Computed values

DD-PBE0 on HSE06 geometries run on AlN, substitutional Au on the Al site, charge +2, spin 1, about C3v symmetry, nucleus: N with 4 Al at 1.87 to 1.90 Å, 2.91 Å from the atom with the most spin, mean of 6 alike finished: isotropic ¹⁴N hfcc = 1.22 MHz, ¹⁴N dipolar HFCC A_dip (A∥ = A_iso + 2A_dip) = 1.09 MHz, C_Q(¹⁴N) = 0.10 MHz, spin density integrated over the atom's Voronoi cell = 0.037 electrons